a mean-field microkinetic model on optB88-vdW//rev-vdW-DF2 (worse than guessing on published processes) predicts that thermal ALD of Co on Co(0001) from CoCp2, then chd (doses: 10 Pa for 2 s then 100 Pa for 10 s, with 5 s purges, chd: 1,3-cyclohexadiene) (remark: this model missed its lab check; the model has no sink for the precursor's carbon, so any that stays limits growth; saturation is unsure, as dense layers rebuild the surface; no growth of Co, with solid C favoured; that may be false, as this functional puts deposition too far uphill) has a net Co growth per cycle (300 °C) of 0.13 atoms/nm² and a net Co growth per cycle (400 °C) of 0.00 atoms/nm².